Au₂CrO₂ (P-3m1), -0.5% biaxial strain parallel to (0001) by HSE06 hybrid DFT (remark: without LO-TO splitting) → highest optical phonon frequency at Γ 606 cm⁻¹
PbCdSn₂Te₄ (P2/m), -2.4% uniaxial strain parallel to [001] by r2SCAN meta-GGA → lattice parameter along the a axis 7.813 Å, unit-cell edge length b 4.521 Å, cell parameter along the c axis 7.601 Å, D_calc 7.005 g/cm^3, average nearest-neighbour interatomic distance 3.125 Å, minimum first-shell distance around Te 3.084 Å
BaCaF₂ (R-3m) by DFT-LDA → wavenumber of the lowest-lying optical phonon at the Brillouin zone centre (negative if imaginary) 108.5 cm⁻¹
Cd₄Zn₃S₅Te₂ (R3m), -1% biaxial strain parallel to (0001) by r2SCAN meta-GGA (remark: without LO-TO splitting) → highest optical phonon frequency at Γ 327 cm⁻¹
Mg₃ZnTe₄ (Cm) by PBEsol+D3 → calculated energy gap 1.73 eV
Ti₃MoSi₂ (Fmm2), -1% uniaxial strain parallel to [010] by DFT (PBEsol) → wavenumber of the lowest-lying optical phonon at the Brillouin zone centre (negative if imaginary) 162.8 cm⁻¹
Sn₂GeSi₂ (R-3m), +1.6% (0001) biaxial strain, out-of-plane dimension fixed by DFT-LDA → near-Fermi-level density of states (DOS, window half-width ≈ 0.2 eV) 0.126 states/eV per atom, strain energy 5.629 meV atom⁻¹, average in-plane normal stress (+ tensile, − compressive) 2.130 GPa
Ru₅Rh (P-62m) by PET-MAD-S 1.6 (machine-learned potential) → formation energy per atom 0.00 eV per atom
TiCr₂ (Fd-3m) by MS2 → calculated energy gap 0.00 eV
Al₄S₄TeSe (Imm2) by r2SCAN+D3(BJ) (remark: doubtful: it includes the strain energy of another functional's geometry) → formation energy per atom -1.13 eV per atom
In₄SeS₃ (Cm), -1% biaxial strain parallel to (100) by r2SCAN+D3(BJ) → lattice parameter along the a axis 16.76 Å, unit-cell edge length b 3.877 Å, cell parameter along the c axis 6.709 Å, D_calc 4.878 g/cm^3, average nearest-neighbour interatomic distance 2.531 Å, minimum first-shell distance around S 2.512 Å
Hg₄Zn₃Se₂Te₅ (R3m), +2.4% biaxial strain parallel to (11-20) by r2SCAN meta-GGA (remark: without LO-TO splitting) → highest optical phonon frequency at Γ 203 cm⁻¹
YBiO₄ (I4₁/amd) by r2SCAN meta-GGA (remark: doubtful) → hole effective mass m_h* harmonically averaged over directions 1.263 m_0
TiNiSi (P-62m) by r2SCAN+rVV10 → calculated energy gap 0.00 eV
Cs₂MgSnTe₄ (I-42m) by r2SCAN meta-GGA → calculated energy gap 1.50 eV
ZrMo₂O₈ (zirconium molybdate) (Pmn2₁), -2% uniaxial strain parallel to [001] by PET-MAD-S 1.6 (machine-learned potential) → strain energy 2.081 meV atom⁻¹, σ (uniaxial, tension positive) -1.772 GPa
BaRh₂P₂ (I4/mmm) by DFT (PBEsol) → formation energy per atom -1.03 eV per atom
Al₇P₂As₄Sb (R3m) by r2SCAN meta-GGA → calculated smallest direct gap 1.250 eV
K2HfI6 (R-3) by PET-OMat-S+D3(BJ) (machine-learned potential) → bulk modulus B_0 13 GPa
Sc₄Ir₂Pt (R-3m) by r2SCAN meta-GGA → room-temperature resistivity 15.7 uOhm cm
Na₂InAlSe₄ (I-4) by DFT (PBEsol) → calculated smallest direct gap 1.908 eV
BaLa₂O₄ (Fd-3m) by r2SCAN+D4 (remark: doubtful: it includes the strain energy of another functional's geometry) → formation energy per atom -3.45 eV per atom
SnGe₃ (P-4m2) by r2SCAN meta-GGA → average volume per atom 25.8 Å^3/atom
AlB2N3 (P63mc) by DD-RSH-CAM → calculated energy gap 6.07 eV
InGaBP₃ (P6₃mc) by HSE06 hybrid DFT → calculated energy gap 0.68 eV
scheelite-type yttrium orthovanadate, +2% axial strain along [001] at fixed cross-section by DFT-LDA → strain energy 3.286 meV atom⁻¹, σ (uniaxial, tension positive) 4.553 GPa
Tl₃In₂Cl₂Br₃ (Cm), -2.4% biaxial strain parallel to (001) by HSE06 hybrid DFT (remark: without LO-TO splitting) → highest optical phonon frequency at Γ 123 cm⁻¹
AgSiP (R3m) by r2SCAN+D4 → calculated energy gap 1.06 eV
BaRuTe (P-6m2) by DFT-LDA (remark: doubtful) → average Fermi velocity 2.777 10⁵ m/s
CsK₂InCl₆ (R3), -1% biaxial strain parallel to (0001) by r2SCAN meta-GGA → strain energy 0.510 meV atom⁻¹, average in-plane normal stress (+ tensile, − compressive) -0.236 GPa
NiPd₂Zn (Fm-3m), lattice parameters set to NiAu₂Zn values by mBEEF → near-Fermi-level density of states (DOS, window half-width ≈ 0.2 eV) 0.874 states/eV per atom, average Fermi velocity 2.266 10⁵ m/s, spin polarization P close to the Fermi level -80.22 %, maximum local spin moment 0.937 μ_B
Zr₆PtSb₂ (P-62m) by r2SCAN meta-GGA → lattice parameter along the a axis 7.849 Å, cell parameter along the c axis 3.715 Å, D_calc 8.260 g/cm^3, average nearest-neighbour interatomic distance 2.875 Å, minimum first-shell distance around Sb 2.996 Å, longest Sb–neighbour distance in the first coordination sphere 3.022 Å